- gaseous Al(SH)3⁻, doublet, anion of: tris(sulfanyl)aluminium: ωB97X-D3(BJ) zero-point energy 0.754 eV, lowest harmonic wavenumber 60 cm-1, highest harmonic wavenumber 2749 cm-1
- gas-phase dissociative ionization e⁻ + Si(CH2Ph)F3 → SiF3⁺ + CH2Ph + 2 e⁻: r2SCAN-D4//ωB97X-D3(BJ) (remark: not checked against measurements) thermochemical threshold energy at 0 K 12.65 eV
- CH3* → CH2* + H* on CH3-precovered Mo(110) (7.1 CH3/nm²), simulation cell of 1.12 nm² in the surface plane: optB88-vdW//rev-vdW-DF2 (remark: the same calculation in rev-vdW-DF2 missed its lab check on clean surfaces' barriers) activation barrier from the adsorbed reactant 0.65 eV, energy of the transition state less that on the clean surface, both relative to the gas 0.70 eV
- gas-phase reaction SiH3Me + HF → SiH2MeF + H2: transition-state theory on PBE0-D3(BJ) (remark: not checked against measurements; the barrier from the reactants' complex may be much higher) log10 of the rate per molecule in s⁻¹ under 100 Pa of the co-reactant (200 °C) -9.1, log10 of the rate per molecule in s⁻¹ under 100 Pa of the co-reactant (300 °C) -6.8, log10 of the rate per molecule in s⁻¹ under 100 Pa of the co-reactant (400 °C) -5.2
- a-In-Ga-O (cation ratio In:Ga = 1:1), Ga atom (bonded to 4 O at 1.80 to 1.86 Å), pristine, quenched model 1: LAK on r2SCAN geometries (remark: such values missed their lab check; a learned potential made the glass) quadrupole coupling C_Q of ⁷¹Ga -21.4 MHz
- amorphous-phase InGaZnO4, H atom (neighbours Zn at 1.75 Å (which has 4 O); nearest O at 2.52 and 2.56 Å) with the most spin in its sphere at interstitial H (charge 0; as H on metal; nearest metals Zn at 1.8 Å, Zn at 2.3 Å, In at 3.2 Å, Ga at 3.2 Å and In at 3.3 Å): HSE06 on r2SCAN geometries (remark: a learned potential made the glass; the structure isn't a minimum in HSE06; this form is never the stable one in HSE06) net s spin on the atom (in its PAW sphere) 0.293 electrons
- Ru interstitial in a-Mo2C, largest interstitial voids as initial sites, relaxed, arithmetic mean over sites: r²SCAN (remark: a learned potential made the glass) Bader charge of Ru (at rest) -0.35 e, Bader volume of Ru (at rest) 15.2 Å³, magnetic moment of Ru (at rest) 0.0 μB, distance from Ru to its nearest atom (at rest) 2.11 Å
- 3C-SiC in F-43m, Cu on C's site, with the pure elements as reservoirs: r2SCAN with HSE06 band edges (remark: not checked against measurements) formation energy with Fermi level in mid gap 5.50 eV, most stable charge with Fermi level in mid gap 2 e
- bare Ir(100), removal of one surface atom as Ir(g), 1.18 nm² cell: r2SCAN+rVV10 (remark: not checked against measurements; an upper bound) removal energy (at the easiest site found, with any ligands taken from the surface) 8.32 eV
- zinc-blende AlAs in F-43m, cubic, Ga-for-Al substitution (GaAl), BTE-RTA at 300 K, neutral defect density of 1e20 cm^-3: HSE06 (partly with r2SCAN force constants) + T-matrix and Boltzmann transport (remark: the same calculation in r2SCAN missed its lab check) phonon frequency (below which 50% of the heat is carried) 2.0 THz, phonon mean free path (below which 50% of the heat is carried) 240 nm
- O-covered Cu(111) at a coverage of 27.3 O atoms/nm², starting from the clean surface, reaction 1/2 O2(g) → O(surface), lateral cell area of 0.66 nm²: rev-vdW-DF2//r2SCAN+rVV10 (remark: r2SCAN+rVV10 missed its lab check; a rebuilt layer, which a real surface needn't reach; its electronic state is in doubt) mean reaction energy (from zero up to this coverage) -1.34 eV, mean reaction energy (from 18.2 per nm² up to this coverage) -1.27 eV
- an isolated pair of neutral Cl and Mo atoms, lowest electronic state found, relative to the separate atoms: scalar-relativistic MP2 (remark: not checked against measurements) interaction energy (0.7 Å apart) 466.7 eV, interaction energy (0.8 Å apart) 293.9 eV, interaction energy (0.9 Å apart) 183.7 eV, interaction energy (1 Å apart) 114.4 eV, interaction energy (1.1 Å apart) 73.22 eV, interaction energy (1.2 Å apart) 46.94 eV
- TiSi2 in Fddd, W migration by the vacancy mechanism, on Ti's site, paired with a vacancy of Ti, axes a < b < c: RPBE on r2SCAN geometries (remark: the same calculation in r2SCAN missed its lab check) activation energy of diffusion at a fixed vacancy concentration 5.07 eV
- aqueous cleavage of the Sn-O bond of Sn(OH)3-OZn(OH)(H2O)2 (a cluster model of an oxide of In, Ga, Zn or Sn, such as IGZO or ITO) by acid hydrolysis with H3O⁺, 3 additional explicit water molecules, 1 M etchant, hydrolysis: PBE0-D3(BJ)/SMD//B3LYP-D4 (remark: this method missed its lab check; includes the metal's uptake of water; the metal may hold too few waters; forms with a further bridge, which can be much lower, were left out) Gibbs energy of the reactant complex relative to the separated reactants (25 °C) -108.5 kJ/mol, Gibbs energy of the transition state relative to the separated reactants (Sn-O breaks, 25 °C) -42.5 kJ/mol, Gibbs energy of the product complex relative to the separated reactants (25 °C) -87.9 kJ/mol
- clean (0001) surface of ruthenium, reaction TaCl5 → TaCl4* + Cl* at a full inhibitor layer of aniline (bound by aniline → C6H6N* + ½ H2; 1.9 per nm²), lateral cell area: 1.57 nm²: r2SCAN+rVV10 (remark: the inhibitors move aside, over an unknown barrier) Bader charge of the reacting Ru atom at the transition state 0.02 e, Bader charge of the reacting Ta atom at the transition state 1.89 e, Bader charge of the reacting Cl atom at the transition state -0.57 e
- α-quartz SiO2 in P3221, trigonal, C interstitial (C_i), charge -2, C1 symmetry, atom: the defect's C, with 1 O and 2 Si as neighbours: HSE06 at r2SCAN's lattice single-atom (Einstein) wavenumber (stiffest axis, with all other atoms held) 1018 cm-1
- bare Si(100), with buckled dimers (p(2×2)), C atom (bonded to 3 H and C; one of 2 alike) of intact adsorbed AlMe2(OiPr), coverage 0.85 per nm²: PBEsol ΔSCF on r2SCAN+rVV10 geometries (remark: its lab check passed, but had no case like this; at best metastable, as a reacted form is lower) core-level C 1s binding energy (from the vacuum level of the adsorbate-free surface, calibrated to one measured line) 289.70 eV
- vacancy of S beside a vacancy of S across the layer in free-standing monolayer 2H-WS2: HSE (remark: such sites, shapes and spins missed their lab check) net spin moment (charge 0) 0.0 μB, net spin moment (charge -1) 1 μB
- Al in Fm-3m, H-S pair (interstitial H and S off-centre on a vacant Al site), 108-site supercell, 2.65 Å apart, sharing 2 host neighbours, H beside 4 Al, S beside 3 Al: r²SCAN displacement of S off the lattice site 0.71 Å
- gaseous RhCp(chd), name: (1,3-cyclohexadiene)(cyclopentadienyl)rhodium: B2GP-PLYP-D3(BJ)//ωB97X-D3(BJ) (remark: not checked against measurements; the ion is at best metastable) adiabatic electron affinity (the anion is rearranged) -0.56 eV, anion vertical detachment energy (the anion is rearranged) 1.46 eV
- gaseous SnF4(OMe2), name: (dimethyl ether)tetrafluorotin: ωB97X-D3(BJ) Sn-F distance (center to ligand) 1.905 Å, Sn-O distance 2.234 Å, smallest F-Sn-F angle 98 degrees, largest F-Sn-F angle 120 degrees, smallest F-Sn-O angle 81 degrees, largest F-Sn-O angle 180 degrees
- reaction chd* → cyclo[CH2CHCHCHCHCH]* + H* on Mo/N-terminated β-Mo2N(001), chd: 1,3-cyclohexadiene: rev-vdW-DF2 (remark: not checked against measurements) reaction energy (each species adsorbed separately) -0.24 eV
- gas-phase dissociative electron attachment e⁻ + SiCl2(OEt) → SiCl(OEt) + Cl⁻: CCSD(T)//ωB97X-D3(BJ) (remark: not checked against measurements) thermochemical threshold energy at 0 K -0.90 eV
- gas-phase reaction Zr(MeCp)(OiPr)3 → Zr(MeCp)(OH)(OiPr)2 + propene: ωB97M-V//PBE0-D3(BJ) (remark: not checked against measurements) reaction enthalpy at 298 K 71.6 kJ/mol, Gibbs energy of reaction at 298 K and 1 bar 16 kJ/mol, Gibbs energy of reaction at 500 K and 1 bar -25 kJ/mol, Gibbs energy of reaction at 700 K and 1 bar -66 kJ/mol